Simulation summary

formula & space group & theory & remark & electronic density of states near the Fermi level (within about 0.2 eV) [states/eV per atom] \\
\hline
As₂Sb₂Te₃ & R3̄m, rhombohedral & optB88-vdW & doubtful & 0.124 \\
SrPdZnAs2 & I-4m2 & MS2 & - & 0.453 \\